Simulation summary

Task: estimate the HSE06 hybrid DFT result for triclinic C18H13Cl2NO3 in P-1, no. 2.
Answer: calculated smallest direct band-gap energy Eg,dir 3.65 eV and calculated band gap with SOC 3.61 eV

Q: What does r2SCAN meta-GGA give for orthorhombic ZrPu2NiS5 in Cmc2_1, no. 36?
A: The average volume of nickel atoms by Bader partitioning is 12.0 Å³, the average volume of plutonium atoms by Bader partitioning is 19.5 Å³, the average volume of zirconium atoms by Bader partitioning is 12.8 Å³ and the average volume of sulfur atoms by Bader partitioning is 22.5 Å³.

Q: What does HSE06 hybrid DFT give for monoclinic TiU2Na3S6 in C2/m, no. 12?
A: The calculated bandgap is 0.57 eV.

Q: What does r2SCAN meta-GGA give for monoclinic IrRh2Ge4 in C2/m, no. 12?
A: The principal EFG component Vzz at the Rh site is 5.69 ×10²¹ V/m² and the asymmetry parameter of the electric field gradient at Rh is 0.63.

Q: What does r2SCAN+U+rVV10 give for monoclinic FeCl2 in C2/m, no. 12?
A: The dE_g/dP is -38.7 meV/GPa, the calculated V(dE_g/dV) is 0.88 eV, the calculated slope of the minimum direct gap vs. ln(V/V0) is 1.02 eV, the relative change in magnetic moment per unit volumetric strain, (dM/M)/(dV/V) is 0.01 and the bulk modulus B is 22.7 GPa.
In experiments on FeCl2 (R-3m), the bulk modulus is 35.3 GPa.

Task: estimate the r2SCAN meta-GGA result for ZrV in P4/nmm.
Answer: 4d orbital population per Zr atom (occupied states) 3.1, occupied Zr 4d band centre relative to EF -1.45 eV, 3d orbital population per V atom (occupied states) 3.9 and occupied V 3d band centre relative to EF -1.35 eV

Q: What does r2SCAN meta-GGA give for orthorhombic Ga5Co6Nb in Cmmm, no. 65?
A: The closest Co–Ga contact distance is 2.49 Å and the closest Nb–Co contact distance is 2.54 Å.

Task: estimate the r2SCAN meta-GGA result for ScRh3B4 in P63/m.
Answer: nearest-neighbour B–B distance 1.64 Å, closest Rh–B contact distance 2.14 Å and closest Sc–B contact distance 2.57 Å